Calculated properties

Calculations on the reaction Al(N(CH3)2)2(CH3O)* → Al(N(CH3)2)(CH3O)* + N(CH3)2* on Al-terminated Al3Ta(110) with rev-vdW-DF2 yield a Al-N distance in the transition state (breaking bond) of 2.97 Å, a magnitude of the transition state's imaginary frequency (rigid slab) of 146 cm-1 and a zero-point correction to the forward barrier of -0.07 eV.
With RPBE//rev-vdW-DF2, we obtain for *NH2N → *NHN + *H over Mo(111) an activation barrier from the adsorbed reactant of 0.72 eV.
Calculations on an osmium interstitial defect in c-Si (lowest-energy configuration for each charge state) with DD-r2SCAN yield a transition level above valence band (+1/0) of 0.29 eV, a pressure coefficient of the transition level's height above the valence band (+1/0) of -4 meV/GPa and a pressure coefficient of the transition level's depth below the conduction band (+1/0) of -13 meV/GPa. When Si (Fd-3m) is measured, the defect level above the valence band is 0.3 eV (for Os, donor, interstitial (uncertain)).
Calculations on the decomposition of RuO4* to RuO3* + O* over aluminum-terminated RuAl(100) with preadsorbed ruthenium (22.3 atoms/nm²) (simulation cell of 1.07 nm² in the surface plane) with rev-vdW-DF2 (remark: the surface itself rearranges; the layer rearranges into a lower form than its reference; the layer is metastable) yield a Ru-O distance in the transition state (breaking bond) of 2.91 Å, a magnitude of the transition state's imaginary frequency (rigid slab) of 163 cm-1, a net Bader charge on the adsorbate in the transition state of -1.90 e and a zero-point correction to the forward barrier of -0.04 eV.
Calculations on a freestanding Hf0.5Zr0.5O2 membrane with (101) faces and 5 cation layers, derived from the tetragonal P42/nmc polymorph (indices defined for lattice constants 3.6, 3.6, 5.2 Å, hafnium and zirconium occupying alternate planes, double-sided adsorption with 1 NH3 per side in a 45 Å² cell) with one-shot HSE06 on r2SCAN+rVV10 orbitals and geometries (remark: not checked against measurements) yield an energy of the crystal that it was cut from relative to the bulk monoclinic (P21/c) phase of 125.9 meV per cation.
Calculations on the titanium–vacancy complex (Ti_Si–Va_Si) in 4H-SiC (4H polytype, charge -2, spin 1, on the hexagonal site of Si and the quasi-cubic site of Si, about Cs symmetry, nucleus: Si with 4 C at 1.84 to 1.91 Å, 3.65 Å from the atom with the most spin) with DD-PBE0 on HSE06 geometries yield a net spin on the atom (in its Voronoi cell) of 0.003 electrons.
With r2SCAN meta-GGA, we obtain for substitutional niobium on the hafnium site in baddeleyite-type HfO2 (charge +1, atom: Hf with 7 O at 2.04 to 2.22 Å, 3.9 Å from the defect) a Bader charge of Hf (ground state) of 2.66 e and a change in the Bader charge of Hf (from the perfect crystal) of 0.01 e.
With r2SCAN+rVV10, we obtain for a cluster of 4 Ir atoms on the clean rutile TiO2(110) surface (energetically preferred 3D or upright adsorption geometry) (remark: depends on the slab's thickness) a shortest Ir-Ir distance within the cluster of 2.38 Å, a shortest distance to a surface O atom of 2.04 Å, a net Bader charge on the cluster of 0.63 e, a net Hirshfeld spin moment on the cluster of 0.0 μB and an adhesion energy against the free cluster frozen in this shape (positive if bound) of 7.20 eV.
Calculations on a Si atom (bonded to 1 N at 1.63 Å, 2 O at 1.65 to 1.67 Å and 1 Si at 2.29 Å; bonded to the added N; 0.2 Å into the Si0.5Ge0.5 from the interface) at an O vacancy with added N (charge -1; 0.1 Å into the Si0.5Ge0.5 from the interface) in a stack of SiO2/Si0.5Ge0.5(001) stack with the Si0.5Ge0.5 coherently strained to silicon with r2SCAN ΔSCF on HSE06 geometries (remark: atoms' shifts narrowly missed their lab check; one small model of the interface; the alloy is an ordered stand-in; includes a wider rearrangement of the stack; atoms move off their sites; the frozen core made Si's shifts 12% too large in test molecules) yield a core-level Si 2p binding-energy shift (relative to the mean line inside the Si0.5Ge0.5 without the defect) of 1.07 eV.
With r2SCAN meta-GGA, we obtain for an O atom (bonded to 2 In and 1 Ga; 3.74 Å from the defect) at interstitial H (charge -1; as H on metal; nearest metals Ga at 1.9 Å, In at 2.0 Å, Zn at 2.5 Å, In at 3.0 Å and In at 3.1 Å) in amorphous multicomponent oxide with In, Ga and Zn cations in a mole ratio of 2:1:1 (remark: such values missed their lab check; a learned potential made the glass; usually not the lowest form at this charge) a quadrupole coupling C_Q of ¹⁷O of 4.17 MHz and a field-gradient asymmetry η of 0.50.
Calculations on the reaction cod* → cyclo[CH2CH2CHCHCH2CHCHCH]* + H* on IrAl(110) (cod: 1,5-cyclooctadiene) with non-spin-polarized r2SCAN+rVV10//rev-vdW-DF2 (remark: the same calculation in rev-vdW-DF2 missed its lab check; these minima needn't be the lowest) yield a forward barrier from the local minimum just before the transition state of 0.826 eV and a reverse barrier from the local minimum just after the transition state of 0.665 eV.
Calculations on the gas-phase dissociative electron attachment e⁻ + SiMe2(OEt)2 → SiMe(OEt)2⁻ + CH3 with ωB97M-V//ωB97X-D3(BJ) (remark: not checked against measurements) yield a thermochemical threshold energy at 0 K of 2.88 eV.
With r2SCAN meta-GGA, we obtain for an unsupported (10-10) film with a thickness of 0.7 nm, made of Ru in P6_3/mmc (6 atomic layers thick, both surfaces Ru-terminated and cut 0.78 Å above the subsurface layer, ordered H overlayer of 8.7 atoms nm⁻² on top, T = 300 K, current in the [1-210] direction, atomic-sphere projection) (remark: magnetic here, unlike the bulk, perhaps spuriously; functionals differ widely on its moments) a share of the ballistic conductance (layer 6 from the top) of 19.0 %.
With HSE06 on r2SCAN geometries, we obtain for an O atom (bonded to 2 In and 1 Ga; 3.90 Å from the defect) at an O vacancy holding two H (charge +2; as one H on metal and a hydroxyl; the missing O was bonded to 1 In, 1 Ga and 1 Zn; nearest metals Ga at 1.8 Å, In at 2.1 Å, Zn at 2.6 Å, Ga at 3.1 Å and Zn at 3.8 Å) in InGaZnO4 in a low-density amorphous state at 4.75 g/cm³ (remark: such values missed their lab check; a learned potential made the glass) a quadrupole coupling C_Q of ¹⁷O of 6.11 MHz.
Calculations on a free-standing (101) film of 8 cation layers cut from polar orthorhombic (Pca21) ZrO2 (polar axis c, with 1 HCl taken up on each face per 37 Å² cell, faces named by its polarization as cut) with r2SCAN+rVV10 (remark: not checked against measurements; the film left that phase as it relaxed, and what it became depends on the search) yield a mean bond length of Cl bound to 1 cation (at the polarization's positive face) of 2.45 Å, a mean Bader charge of Cl bound to 1 cation (at the polarization's positive face) of -0.69 e, a mean bond length of O bound to 3 cations (at the polarization's positive face) of 2.11 Å, a mean Bader charge of O bound to 3 cations (at the polarization's positive face) of -1.31 e, a mean bond length of OH bound to 2 cations (at the polarization's positive face) of 2.20 Å and a mean Bader charge of OH bound to 2 cations (at the polarization's positive face) of -0.70 e.
With r2SCAN meta-GGA, we obtain for an H atom (neighbours In at 1.86 Å (which has 5 O), In at 2.13 Å (5 O); nearest O at 2.65 and 2.73 Å) at an O vacancy holding two H (charge 0; as two H on metals; the missing O was bonded to 4 In; nearest metals In at 2.1 Å, In at 2.2 Å, In at 2.6 Å, In at 2.6 Å and In at 3.5 Å) in non-crystalline In-Ga oxide of metal composition In:Ga = 2:1 (remark: such values missed their lab check, which had only other elements; a learned potential made the glass) a quadrupole coupling C_Q of ²H of 0.036 MHz and a field-gradient asymmetry η of 0.61.
Calculations on Ti_2/MgO(100) (clean surface) (most stable configuration found, no reaction with the surface) with r2SCAN+rVV10 (remark: this method missed its lab check) yield a binding energy per atom against isolated adatoms (positive if bound) of 0.63 eV, an energy to detach one atom as an isolated adatom of 1.25 eV, an energy per atom relative to the bulk metal of 2.72 eV and a binding energy per atom against free atoms (positive if bound) of 2.16 eV.
With B2GP-PLYP-D3(BJ)//ωB97X-D3(BJ), we obtain for the gas-phase dissociative ionization e⁻ + ScHEt2 → ScEt2 + H⁺ + 2 e⁻ (remark: not checked against measurements) a thermochemical threshold energy at 0 K of 16.77 eV.
With ωB97M-V//ωB97X-D3(BJ), we obtain for the gas-phase reaction WF6 + SiH(OSiH3)3 → WHF5 + SiF(OSiH3)3 (second reactant: a molecular model of a hydride; surface modeled: silica) (remark: not checked against measurements) a reaction enthalpy at 298 K of 12.9 kJ/mol, a Gibbs energy of reaction at 100 °C and 1 bar of -1.0 kJ/mol, a Gibbs energy of reaction at 200 °C and 1 bar of -4.1 kJ/mol, a Gibbs energy of reaction at 300 °C and 1 bar of -7.2 kJ/mol and a Gibbs energy of reaction at 400 °C and 1 bar of -10.1 kJ/mol.
Calculations on wurtzite AlN with 16.7% Mg and 16.7% Hf on the cation sublattice (single-domain (0001) epitaxial film, 0% biaxial strain, alloy modeled by one Al32Mg8Hf8N48 SQS) with r2SCAN+rVV10 yield a clamped-ion piezoelectric constant e33 of -0.45 C/m², an internal-strain part of the piezoelectric constant e33 of 2.81 C/m² and a clamped-ion elastic constant C33 of 397 GPa.
Calculations on a vacant silicon site in ZrSiO4 in I4_1/amd (charge -1, spin 1/2, about C1 symmetry, nucleus: Si with 4 O at 1.62 to 1.63 Å, 2.94 Å from the atom with the most spin) with r2SCAN on HSE06 geometries (remark: the state is in doubt; the isotropic part lacks core polarization) yield an isotropic ²⁹Si hyperfine coupling a of -0.14 MHz and an axial ²⁹Si hyperfine coupling b (A∥ = a + 2b) of -0.48 MHz.
Calculations on the reaction CH3C(O)CHCCH2* → CH3CCHCCH2* + O* on Si-terminated PtSi(011) (axes b < a < c) with harmonic transition-state theory on optB88-vdW//rev-vdW-DF2 (remark: the same calculation in rev-vdW-DF2 missed its lab check on barriers) yield a log10 of the forward rate constant in s⁻¹ (200 °C) of -0.9, a log10 of the forward rate constant in s⁻¹ (300 °C) of 1.5, a log10 of the forward rate constant in s⁻¹ (400 °C) of 3.2 and a log10 of the reaction probability per collision from the gas (300 °C) of 0.0.
Calculations on a two-atom system of uncharged He and Ru in free space (different orbitals for different spins, lowest state found) with scalar-relativistic CCSD(T) (remark: unlike r2SCAN's) yield a net number of unpaired spins (0.125 Å apart) of 0.00 and a net number of unpaired spins (0.15 Å apart) of 0.00.
With optB88-vdW//rev-vdW-DF2, we obtain for the dissociation of adsorbed SiH3 to adsorbed SiH2 and H on Sc/Si-terminated ScSi(010) (unit cell with c < a < b) (remark: not checked against measurements; the program warned about an electronic state) a reaction energy (each species adsorbed separately) of -0.10 eV.